Simulation summary

GGA-PBEsol predicts that a 2D sheet of ordered Hf0.5Zr0.5SeTe (+6% uniaxial strain along the shortest lattice vector, other dimensions fixed) has a valence band maximum below the vacuum level of 5.16 eV.

HSE06 predicts that a 2D sheet of GeSb2SeTe3 (remark: doubtful) has a valence band maximum below the vacuum level of 5.29 eV.

LDA predicts that a 2D sheet of CdPbO2 (remark: doubtful) has a valence band maximum below the vacuum level of 4.37 eV.

HSE03 gives a sheet of PbMnCl2I2 (+2.4% biaxial strain in its plane) a valence band maximum below the vacuum level of 6.73 eV.

AM05 predicts that a 2D sheet of ordered In0.5Ga0.5Se0.5Te0.5 (both in-plane lattice constants changed by +2.4%) (remark: doubtful) has a valence band maximum below the vacuum level of 5.22 eV.

LDA gives a 2D sheet of silicon monophosphide (SiP) (both in-plane lattice constants changed by +2%) a valence band maximum below the vacuum level of 5.87 eV.

HSE03 predicts that a 2D sheet of MnSb2F12 (+1.5% in-plane uniaxial strain perpendicular to the shortest lattice vector, other dimensions fixed) has a valence band maximum below the vacuum level of 9.91 eV.

LDA gives a 2D sheet of ordered Hg0.5Zn0.5Cl2 a valence band maximum below the vacuum level of 7.66 eV.

GGA-PBE predicts that a 2D sheet of vanadium(IV) sulfide (VS2) has a valence band maximum below the vacuum level of 6.05 eV.

AM05 gives a 2D sheet of B2PN (both in-plane lattice constants changed by +1.5%) a valence band maximum below the vacuum level of 5.09 eV.

GGA-PBEsol predicts that a 2D sheet of ordered AlTe0.25Se0.25S0.5 (remark: doubtful) has a valence band maximum below the vacuum level of 5.30 eV.

GGA-PBE predicts that a 2D sheet of Ge4NBr4Cl (remark: doubtful) has a valence band maximum below the vacuum level of 5.54 eV.

LDA predicts that a 2D sheet of BiAsSe2Te (remark: doubtful) has a valence band maximum below the vacuum level of 6.04 eV.

GGA-PBEsol predicts that a 2D sheet of Sn3S4Se2 (both in-plane lattice constants changed by +1%) (remark: doubtful) has a valence band maximum below the vacuum level of 6.21 eV.

HSE06@PBE predicts that a 2D sheet of stannic selenide (SnSe2) (uniaxial ΔL/L_0 = +2.4% along the in-plane direction orthogonal to a shortest lattice vector) has a valence band maximum below the vacuum level of 6.51 eV.

rVV10 predicts that a 2D sheet of ordered WTe1.5S0.5 (both in-plane lattice constants changed by +3%) (remark: doubtful) has a valence band maximum below the vacuum level of 5.24 eV.

GGA-PBEsol predicts that a sheet of W2Se3O (remark: doubtful) has a valence band maximum below the vacuum level of 4.61 eV.

HSE06 gives a 2D sheet of diantimony tritelluride (Sb2Te3) (both in-plane lattice constants changed by -3%) a valence band maximum below the vacuum level of 4.65 eV.

revPBE gives a 2D sheet of moly disulfide (MoS2) a valence band maximum below the vacuum level of 5.82 eV.

r²SCAN gives a sheet of InSbSeTe2 (remark: doubtful) a valence band maximum below the vacuum level of 5.67 eV.

PBE+D3 gives a 2D sheet of SnSSe (both in-plane lattice constants changed by +1.5%) (remark: doubtful) a valence band maximum below the vacuum level of 6.29 eV.

GGA-PBEsol gives a sheet of CdI2 a valence band maximum below the vacuum level of 6.30 eV.

HSE06 predicts that a sheet of AuCl (-0.5% biaxial strain in its plane) has a valence band maximum below the vacuum level of 6.55 eV.

HSE06 predicts that a 2D sheet of cadmium dibromide (CdBr2) has a valence band maximum below the vacuum level of 8.01 eV.